At the r2SCAN+rVV10 with PBEsol's Born charges and ε∞ level, perovskite SrTiO3 with 4 Ca for Sr in 8 formula units (one quasi-random cell, (001) film at 0% biaxial strain, space group Pm, pseudocubic axes a ≤ b, single domain at 0 K and fixed strain) (remark: this method missed its lab check; the perovskite cell's tilts and polarity may come from its cation order; for one orientation of the dopants; the cell is polar, so this may be a frozen ferroelectric's response; omits the quantum motion that keeps real SrTiO3 non-polar) shows a minimum principal static relative permittivity of 48.4, a second-largest principal static dielectric constant of 169 and a max. principal static k-value of 910. At the r2SCAN+rVV10 with PBEsol's Born charges and ε∞ level, Ruddlesden-Popper Sr$_{2}$TiO$_{4}$ with 2 Sr replaced by La and 2 Ti replaced by Al per 4 formula units (lowest arrangement found, stress-free, space group Pmma, the ideal Ruddlesden-Popper cell's axes a ≤ b, single domain at 0 K and fixed strain) (remark: this method missed its lab check) shows a minimum principal static relative permittivity of 19.9, a second-largest principal static dielectric constant of 24.5 and a max. principal static k-value of 27.7. According to GGA-PBEsol, Ruddlesden-Popper Sr3Ti2O7 with 1 La for Sr and 1 Al for Ti in 2 formula units (lowest arrangement found, stress-free, space group Pm, the ideal Ruddlesden-Popper cell's axes a ≤ b, single domain at 0 K and fixed strain) (remark: the same calculation in r2SCAN+rVV10 missed its lab check; functionals disagree on whether it's polar; the cell is polar, so this may be a frozen ferroelectric's response) has a minimum principal static relative permittivity of 31.4, a second-largest principal static dielectric constant of 67.9 and a max. principal static k-value of 81.7. According to LDA, the layered Ruddlesden-Popper perovskite Sr$_{4}$Ti$_{3}$O$_{10}$ ((001) film at 0% biaxial strain, space group Cmce, the ideal Ruddlesden-Popper cell's axes a ≤ b, single domain at 0 K and fixed strain) (remark: the same calculation in r2SCAN+rVV10 missed its lab check) has a minimum principal static relative permittivity of 35.5, a second-largest principal static dielectric constant of 198 and a max. principal static k-value of 209. According to GGA-PBEsol, TiO$_{2}$ in the rutile structure with Bi on 2 of the Ti sites and 1 O site left vacant in 12 formula units (lowest arrangement found, stress-free, space group Pm, the ideal rutile cell's axes a ≤ b, single domain at 0 K and fixed strain) (remark: the same calculation in r2SCAN+rVV10 missed its lab check; the rutile cell is partly reconstructed; the rutile cell can't hold a distortion that may lower it; a very soft mode makes the permittivity uncertain along one axis; functionals disagree on whether it's polar; the cell is polar, so this may be a frozen ferroelectric's response; undoped rutile TiO2 comes out much too soft) has a minimum principal static relative permittivity of 30.5, a second-largest principal static dielectric constant of 46.3 and a max. principal static k-value of 65.1. According to r2SCAN+rVV10 with PBEsol's Born charges and ε∞, TiO$_{2}$ in the rutile structure with Pb on 1 of the Ti sites and 1 O site left vacant in 16 formula units (lowest arrangement found, stress-free, space group Cm, the ideal rutile cell's axes a ≤ b, single domain at 0 K and fixed strain) (remark: this method missed its lab check; the rutile cell is partly reconstructed; the rutile cell can't hold a distortion that may lower it; the cell is polar, so this may be a frozen ferroelectric's response; undoped rutile TiO2 comes out much too soft) has a minimum principal static relative permittivity of 61.4, a second-largest principal static dielectric constant of 116 and a max. principal static k-value of 237. According to LDA, rutile-phase TiO$_{2}$ with 7 substitutional Ge on the Ti sublattice per 8-formula-unit supercell (one quasi-random cell, stress-free, space group Immm, the ideal rutile cell's axes a ≤ b, single domain at 0 K and fixed strain) (remark: the same calculation in r2SCAN+rVV10 missed its lab check; undoped rutile TiO2 comes out much too soft) has a minimum principal static relative permittivity of 13.9, a second-largest principal static dielectric constant of 17.8 and a max. principal static k-value of 22.0. According to LDA, TiO$_{2}$ in the rutile structure with Er on 2 of the Ti sites and 1 O site left vacant in 8 formula units (lowest arrangement found, stress-free, space group Imm2, the ideal rutile cell's axes a ≤ b, single domain at 0 K and fixed strain) (remark: the same calculation in r2SCAN+rVV10 missed its lab check; undoped rutile TiO2 comes out much too soft) has a minimum principal static relative permittivity of 14.4, a second-largest principal static dielectric constant of 38.2 and a max. principal static k-value of 44.4. According to LDA, a (110) superlattice of rock-salt SrO and BaO (2 and 1 cation planes in turn, stress-free, space group Immm, pseudocubic axes a ≤ b, single domain at 0 K and fixed strain) (remark: not checked against measurements) has a minimum principal static relative permittivity of 27.9, a second-largest principal static dielectric constant of 33.6 and a max. principal static k-value of 47.5. At the r2SCAN+rVV10 with PBEsol's Born charges and ε∞ level, TiO$_{2}$ (rutile) ((111) film at -3% biaxial strain, space group Cm, the ideal rutile cell's axes a ≤ b, single domain at 0 K and fixed strain) (remark: this method missed its lab check; functionals disagree over twofold along one direction; functionals disagree on how polar it is; the cell is polar, so this may be a frozen ferroelectric's response; undoped rutile TiO2 comes out much too soft) shows a minimum principal static relative permittivity of 84.4, a second-largest principal static dielectric constant of 140 and a max. principal static k-value of 570. According to LDA, SrTiO$_{3}$ with the perovskite structure ((110) film at -1% biaxial strain, space group C2/m, pseudocubic axes a ≤ b, single domain at 0 K and fixed strain) (remark: the same calculation in r2SCAN+rVV10 missed its lab check; functionals disagree over twofold along one direction; functionals disagree on whether it's polar; omits the quantum motion that keeps real SrTiO3 non-polar) has a minimum principal static relative permittivity of 195, a second-largest principal static dielectric constant of 402 and a max. principal static k-value of 540. At the LDA level, a (111) superlattice composed of the perovskites SrTiO$_{3}$ and CaTiO$_{3}$ (1 and 3 cation planes in turn, stress-free, space group P21, pseudocubic axes a ≤ b ≤ c, single domain at 0 K and fixed strain) (remark: the same calculation in r2SCAN+rVV10 missed its lab check; functionals disagree on how polar it is; the cell is polar, so this may be a frozen ferroelectric's response; omits the quantum motion that keeps real SrTiO3 non-polar) shows a minimum principal static relative permittivity of 190, a second-largest principal static dielectric constant of 193 and a max. principal static k-value of 212. At the r2SCAN+rVV10 with PBEsol's Born charges and ε∞ level, TiO$_{2}$ in the rutile structure with Al on 2 of the Ti sites and 1 O site left vacant in 8 formula units (lowest arrangement found, (101) film at +1% biaxial strain, space group P1, the ideal rutile cell's axes, single domain at 0 K and fixed strain) (remark: this method missed its lab check; undoped rutile TiO2 comes out much too soft) shows a minimum principal static relative permittivity of 27.1, a second-largest principal static dielectric constant of 29.3 and a max. principal static k-value of 73.0. According to LDA, anatase TiO2 with 4 Ta for Ti and 1 Ti vacancy in 16 formula units (lowest arrangement found, stress-free, space group C2, the ideal anatase cell's axes a ≤ b, single domain at 0 K and fixed strain) (remark: the same calculation in r2SCAN+rVV10 missed its lab check; functionals disagree over twofold along one direction; functionals disagree on whether it's polar; the cell is polar, so this may be a frozen ferroelectric's response) has a minimum principal static relative permittivity of 23.5, a second-largest principal static dielectric constant of 71.2 and a max. principal static k-value of 72.2. At the r2SCAN+rVV10 with PBEsol's Born charges and ε∞ level, rocksalt MgO with 2 Mg replaced by Be in a supercell of 16 formula units (one quasi-random cell, (111) film at -2% biaxial strain, space group P1, pseudocubic axes a ≤ b ≤ c, single domain at 0 K and fixed strain) (remark: this method missed its lab check; r2SCAN+rVV10 misses the rise in permittivity seen in real (Be,Mg)O films) shows a minimum principal static relative permittivity of 8.79, a second-largest principal static dielectric constant of 9.71 and a max. principal static k-value of 9.97. According to LDA, perovskite SrTiO3 with 7 Sn for Ti in 8 formula units (one quasi-random cell, stress-free, space group P-1, pseudocubic axes a ≤ b ≤ c, single domain at 0 K and fixed strain) (remark: the same calculation in r2SCAN+rVV10 missed its lab check; omits the quantum motion that keeps real SrTiO3 non-polar) has a minimum principal static relative permittivity of 18.6, a second-largest principal static dielectric constant of 19.8 and a max. principal static k-value of 22.2. At the GGA-PBEsol level, perovskite LaScO3 ((111) film at -2% biaxial strain, space group P21/c, pseudocubic axes a ≤ b ≤ c, single domain at 0 K and fixed strain) (remark: not checked against measurements) shows a minimum principal static relative permittivity of 27.0, a second-largest principal static dielectric constant of 29.7 and a max. principal static k-value of 29.8. At the r2SCAN+rVV10 with PBEsol's Born charges and ε∞ level, Ta/N co-substituted rutile TiO$_{2}$ (1 Ti-site Ta and 1 O-site N per 8 f.u.) (lowest arrangement found, stress-free, space group Cm, the ideal rutile cell's axes a ≤ b, single domain at 0 K and fixed strain) (remark: this method missed its lab check; the cell is polar, so this may be a frozen ferroelectric's response; undoped rutile TiO2 comes out much too soft) shows a minimum principal static relative permittivity of 128, a second-largest principal static dielectric constant of 135 and a max. principal static k-value of 183. According to r2SCAN+rVV10 with PBEsol's Born charges and ε∞, Ruddlesden-Popper Ca4Zr3O10 (stress-free, space group P21/c, the ideal Ruddlesden-Popper cell's axes a ≤ b, single domain at 0 K and fixed strain) (remark: the Ruddlesden-Popper cell can't hold tilts that may lower it) has a minimum principal static relative permittivity of 21.9, a second-largest principal static dielectric constant of 26.3 and a max. principal static k-value of 27.1. According to LDA, anatase TiO2 with 2 Lu for Ti and 1 O vacancy in 16 formula units (lowest arrangement found, stress-free, space group Pm, the ideal anatase cell's axes a ≤ b, single domain at 0 K and fixed strain) (remark: the same calculation in r2SCAN+rVV10 missed its lab check; functionals disagree on whether it's polar; the cell is polar, so this may be a frozen ferroelectric's response) has a minimum principal static relative permittivity of 21.9, a second-largest principal static dielectric constant of 75.4 and a max. principal static k-value of 96.1. According to r2SCAN+rVV10 with PBEsol's Born charges and ε∞, TiO$_{2}$ in the rutile structure with Sc on 2 of the Ti sites and 1 O site left vacant in 8 formula units (lowest arrangement found, (101) film clamped to the lattice of IrO2, space group P1, the ideal rutile cell's axes, single domain at 0 K and fixed strain) (remark: this method missed its lab check; undoped rutile TiO2 comes out much too soft) has a minimum principal static relative permittivity of 22.2, a second-largest principal static dielectric constant of 38.9 and a max. principal static k-value of 49.5. At the LDA level, rutile TiO2 with 1 Al for Ti and 1 interstitial H in 8 formula units (lowest arrangement found, (110) film clamped to the lattice of IrO2, space group P1, the ideal rutile cell's axes a ≤ b, single domain at 0 K and fixed strain) (remark: the same calculation in r2SCAN+rVV10 missed its lab check; the cell is polar, so this may be a frozen ferroelectric's response; undoped rutile TiO2 comes out much too soft) shows a minimum principal static relative permittivity of 43.1, a second-largest principal static dielectric constant of 69.3 and a max. principal static k-value of 83.4. According to GGA-PBEsol, TiO$_{2}$ in the rutile structure with Bi on 2 of the Ti sites and 1 O site left vacant in 16 formula units (lowest arrangement found, stress-free, space group Cm, the ideal rutile cell's axes a ≤ b, single domain at 0 K and fixed strain) (remark: the same calculation in r2SCAN+rVV10 missed its lab check; the rutile cell can't hold a distortion that may lower it; the cell is polar, so this may be a frozen ferroelectric's response; undoped rutile TiO2 comes out much too soft) has a minimum principal static relative permittivity of 65.7, a second-largest principal static dielectric constant of 215 and a max. principal static k-value of 250. At the GGA-PBEsol level, a (111) superlattice of perovskite SrTiO3 and LaAlO3 (3 and 1 cation planes in turn, stress-free, space group P1, pseudocubic axes a ≤ b ≤ c, single domain at 0 K and fixed strain) (remark: the same calculation in r2SCAN+rVV10 missed its lab check; a very soft mode makes the permittivity uncertain normal to the layers; the cell is polar, so this may be a frozen ferroelectric's response; omits the quantum motion that keeps real SrTiO3 non-polar) shows a minimum principal static relative permittivity of 64.9, a second-largest principal static dielectric constant of 69.9 and a max. principal static k-value of 82.6. At the LDA level, perovskite-type SrTiO$_{3}$ in which tin replaces 5 of the titanium atoms in 8 formula units (one quasi-random cell, stress-free, space group P1, pseudocubic axes a ≤ b ≤ c, single domain at 0 K and fixed strain) (remark: the same calculation in r2SCAN+rVV10 missed its lab check; the cell is polar, so this may be a frozen ferroelectric's response; omits the quantum motion that keeps real SrTiO3 non-polar) shows a minimum principal static relative permittivity of 25.1, a second-largest principal static dielectric constant of 40.5 and a max. principal static k-value of 43.2. According to r2SCAN+rVV10 with PBEsol's Born charges and ε∞, DyAlO$_{3}$ with the perovskite structure (stress-free, space group Pnma, pseudocubic axes a ≤ b ≤ c, single domain at 0 K and fixed strain) has a minimum principal static relative permittivity of 16.0, a second-largest principal static dielectric constant of 16.2 and a max. principal static k-value of 17.4. According to LDA, anatase TiO$_{2}$ co-doped with 1 Gd substituting for Ti and 1 interstitial H per 8 formula units (lowest arrangement found, stress-free, space group P1, the ideal anatase cell's axes a ≤ b, single domain at 0 K and fixed strain) (remark: the same calculation in r2SCAN+rVV10 missed its lab check; the cell is polar, so this may be a frozen ferroelectric's response) has a minimum principal static relative permittivity of 23.0, a second-largest principal static dielectric constant of 32.4 and a max. principal static k-value of 40.0. According to LDA, TiO$_{2}$ in the rutile structure with Al on 2 of the Ti sites and 1 O site left vacant in 16 formula units (lowest arrangement found, stress-free, space group Fmm2, the ideal rutile cell's axes a ≤ b, single domain at 0 K and fixed strain) (remark: the same calculation in r2SCAN+rVV10 missed its lab check; functionals disagree over twofold along one direction; functionals disagree on whether it's polar; the cell is polar, so this may be a frozen ferroelectric's response; undoped rutile TiO2 comes out much too soft) has a minimum principal static relative permittivity of 60.1, a second-largest principal static dielectric constant of 102 and a max. principal static k-value of 438. At the GGA-PBEsol level, rocksalt MgO with 4 Mg replaced by Ba in a supercell of 16 formula units (one quasi-random cell, stress-free, space group P1, pseudocubic axes a ≤ b ≤ c, single domain at 0 K and fixed strain) (remark: the same calculation in r2SCAN+rVV10 missed its lab check; the rock-salt cell is probably only metastable; the rock-salt cell is partly reconstructed; r2SCAN+rVV10 misses the rise in permittivity seen in real (Be,Mg)O films) shows a minimum principal static relative permittivity of 13.5, a second-largest principal static dielectric constant of 14.4 and a max. principal static k-value of 19.2. At the GGA-PBEsol level, P/N co-substituted rutile TiO$_{2}$ (2 Ti-site P and 2 O-site N per 8 f.u.) (lowest arrangement found, stress-free, space group C2, the ideal rutile cell's axes a ≤ b, single domain at 0 K and fixed strain) (remark: the same calculation in r2SCAN+rVV10 missed its lab check; the rutile cell is partly reconstructed; undoped rutile TiO2 comes out much too soft) shows a minimum principal static relative permittivity of 11.6, a second-largest principal static dielectric constant of 23.2 and a max. principal static k-value of 48.0. According to LDA, the anatase polymorph of TiO$_{2}$ with 2 O-site vacancies and substitution of 4 Ti by Y per 8 formula units (lowest arrangement found, stress-free, space group C2/c, the ideal anatase cell's axes a ≤ b, single domain at 0 K and fixed strain) (remark: the same calculation in r2SCAN+rVV10 missed its lab check; the anatase cell is probably only metastable; the anatase cell is partly reconstructed) has a minimum principal static relative permittivity of 10.8, a second-largest principal static dielectric constant of 10.8 and a max. principal static k-value of 26.2. At the r2SCAN+rVV10 with PBEsol's Born charges and ε∞ level, GdScO$_{3}$ with the perovskite structure ((001) film at -3% biaxial strain, space group P21/m, pseudocubic axes a ≤ b, single domain at 0 K and fixed strain) (remark: not checked against measurements) shows a minimum principal static relative permittivity of 18.6, a second-largest principal static dielectric constant of 26.2 and a max. principal static k-value of 29.8.